Simulation summary

niobium ruthenium germanide Nb3Ru4Ge (R-3m) by DFT (r2SCAN) → abs. cross section per particle volume (small sphere in water, 400–700 nm) 7.3 μm²/μm³, abs. cross section per particle volume (small sphere in water, 700–1350 nm) 3.2 μm²/μm³
ordered SnTe0.75Se0.25 (Cmmm) by r2SCAN+rVV10 → abs. cross section per particle volume (small sphere in water, 400–700 nm) 8.2 μm²/μm³, abs. cross section per particle volume (small sphere in water, 700–1350 nm) 1.7 μm²/μm³
intermetallic Y3ZrBi5 (P6_3/mcm) by r2SCAN+rVV10 → abs. cross section per particle volume (small sphere in water, 400–700 nm) 13 μm²/μm³, abs. cross section per particle volume (small sphere in water, 700–1350 nm) 4.1 μm²/μm³
barium nickel gallium silicide Ba2Ni4Ga3Si (P-4m2) by DFT (r2SCAN) → abs. cross section per particle volume (small sphere in water, 400–700 nm) 27 μm²/μm³, abs. cross section per particle volume (small sphere in water, 700–1350 nm) 6.2 μm²/μm³
intermetallic RhAgZn2 (P4/mmm) by DFT (r2SCAN) → abs. cross section per particle volume (small sphere in water, 400–700 nm) 16 μm²/μm³, abs. cross section per particle volume (small sphere in water, 700–1350 nm) 7.4 μm²/μm³
magnesium iridium germanide Mg2Ir2Ge (C2/c) by DFT (r2SCAN) → abs. cross section per particle volume (small sphere in water, 400–700 nm) 14 μm²/μm³, abs. cross section per particle volume (small sphere in water, 700–1350 nm) 6.0 μm²/μm³
intermetallic Sr2AgBi (P4/mmm) by r2SCAN+rVV10 → abs. cross section per particle volume (small sphere in water, 400–700 nm) 23 μm²/μm³, abs. cross section per particle volume (small sphere in water, 700–1350 nm) 9.0 μm²/μm³
intermetallic Sr2PtSn6 (P-3m1) by DFT (r2SCAN) → abs. cross section per particle volume (small sphere in water, 400–700 nm) 13 μm²/μm³, abs. cross section per particle volume (small sphere in water, 700–1350 nm) 4.5 μm²/μm³
hafnium copper germanide Hf3Cu4Ge4 (Immm) by DFT (r2SCAN) → abs. cross section per particle volume (small sphere in water, 400–700 nm) 10 μm²/μm³, abs. cross section per particle volume (small sphere in water, 700–1350 nm) 5.8 μm²/μm³
niobium nickel germanide Nb2Ni3Ge (P6_3/mmc) by DFT (r2SCAN) → abs. cross section per particle volume (small sphere in water, 400–700 nm) 12 μm²/μm³, abs. cross section per particle volume (small sphere in water, 700–1350 nm) 3.7 μm²/μm³
magnesium zirconium carbide MgZr2C (R-3m) by DFT (r2SCAN) → abs. cross section per particle volume (small sphere in water, 400–700 nm) 19 μm²/μm³, abs. cross section per particle volume (small sphere in water, 700–1350 nm) 5.3 μm²/μm³
intermetallic Ba2AgAu4In3 (P-4m2) by DFT (r2SCAN) → abs. cross section per particle volume (small sphere in water, 400–700 nm) 30 μm²/μm³, abs. cross section per particle volume (small sphere in water, 700–1350 nm) 5.0 μm²/μm³
niobium telluride NbTe4 (P4/mcc) by r2SCAN+rVV10 → abs. cross section per particle volume (small sphere in water, 400–700 nm) 9.7 μm²/μm³, abs. cross section per particle volume (small sphere in water, 700–1350 nm) 3.7 μm²/μm³
intermetallic CaRh3Zn2 (P6/mmm) by DFT (r2SCAN) → abs. cross section per particle volume (small sphere in water, 400–700 nm) 23 μm²/μm³, abs. cross section per particle volume (small sphere in water, 700–1350 nm) 3.3 μm²/μm³
intermetallic FeNi3Pt4 (I4/mmm) by DFT (r2SCAN) → abs. cross section per particle volume (small sphere in water, 400–700 nm) 11 μm²/μm³, abs. cross section per particle volume (small sphere in water, 700–1350 nm) 3.6 μm²/μm³
HfNbSi2As2 (P4mm) by DFT (r2SCAN) → abs. cross section per particle volume (small sphere in water, 400–700 nm) 7.4 μm²/μm³, abs. cross section per particle volume (small sphere in water, 700–1350 nm) 5.3 μm²/μm³